When orthorhombic AsBaInO in Pmc2<sub>1</sub>, #26 is calculated with r2SCAN and r2SCAN+rVV10, the maximum polar-mode LO frequency ω<sub>LO</sub> is 517 cm^-1.
When electron carriers in benitoite-type KMgO<sub>9</sub>P<sub>3</sub> is calculated with r2SCAN+SOC, the peak τ-scaled power factor σS²/τ at 300 K is 3.0 ×10¹⁰ W/(m K² s), the peak τ-scaled power factor σS²/τ at 600 K is 8.4 ×10¹⁰ W/(m K² s) and the peak τ-scaled power factor σS²/τ at 900 K is 16 ×10¹⁰ W/(m K² s).
We ran r2SCAN+SOC on LiLa4CuO8 in Cmmm (remark: The undoped crystal's own electrons and holes change the coefficient by 10 μV/K or more up to 10¹⁹ per cm³ at 900 K, and the second set's often at heavier doping and lower temperature too. Those values hang on the gap, and on giving electrons and holes the same relaxation time. r2SCAN usually makes a gap too narrow. HSE06 gives these bands a gap of 2.64 eV) and found that its undoped a-axis Seebeck coefficient at 600 K is -660 μV K⁻¹, its undoped a-axis Seebeck coefficient at 900 K is -513 μV K⁻¹, its Seebeck coefficient S<sub>b</sub> of the undoped material at 600 K is 1097 μV K⁻¹, its Seebeck coefficient S<sub>b</sub> of the undoped material at 900 K is 774 μV K⁻¹, its thermoelectric power of the undoped crystal parallel to the c axis at 600 K is -788 μV K⁻¹ and its thermoelectric power of the undoped crystal parallel to the c axis at 900 K is -610 μV K⁻¹.
When cubic DyNaO<sub>8</sub>Pd<sub>6</sub> in Pm-3, #200 is calculated with DFT (r2SCAN), the mean on-site interatomic force constant (IFC) for Na is 37 N/m, the mean on-site interatomic force constant (IFC) for Dy is 150 N/m, the mean on-site interatomic force constant (IFC) for Pd is 329 N/m and the mean on-site interatomic force constant (IFC) for O is 216 N/m.
When monoclinic BaGaGeNSr in P2<sub>1</sub>/m, #11 is calculated with r2SCAN+rVV10, the mean on-site interatomic force constant (IFC) for Ba is 81 N/m, the mean on-site interatomic force constant (IFC) for Sr is 69 N/m, the mean on-site interatomic force constant (IFC) for Ga is 171 N/m, the mean on-site interatomic force constant (IFC) for Ge is 97 N/m and the mean on-site interatomic force constant (IFC) for N is 126 N/m.
We ran r2SCAN+SOC on hole transport in orthorhombic perovskite O<sub>3</sub>PbSr (remark: The undoped crystal's own electrons and holes change the coefficient by 10 μV/K or more up to 10¹⁹ per cm³ at 900 K, and the second set's often at heavier doping and lower temperature too. Those values hang on the gap, and on giving electrons and holes the same relaxation time. r2SCAN usually makes a gap too narrow. HSE06 gives these bands a gap of 1.36 eV) and found that its thermoelectric power (TEP) at 900 K with doping of 1e+18 per cubic centimetre is 200 μV K⁻¹, its thermoelectric power (TEP) at 900 K with doping of 1e+19 per cubic centimetre is 590 μV K⁻¹, its thermoelectric power (TEP) at 900 K with doping of 1e+20 per cubic centimetre is 406 μV K⁻¹ and its thermoelectric power (TEP) at 900 K with doping of 1e+21 per cubic centimetre is 210 μV K⁻¹.
When hole transport in rhombohedral N<sub>2</sub>O<sub>6</sub>Zn in R-3, #148 is calculated with r2SCAN+SOC (remark: The holes are so heavy that they may hop rather than move in bands, which the calculation assumes), the peak τ-scaled power factor σS²/τ at 300 K is 14 ×10¹⁰ W/(m K² s), the peak τ-scaled power factor σS²/τ at 600 K is 15 ×10¹⁰ W/(m K² s) and the peak τ-scaled power factor σS²/τ at 900 K is 14 ×10¹⁰ W/(m K² s).
We ran r2SCAN+U and HSE06 on CrLaO4 in I41/amd and found that its static k value is 12.2.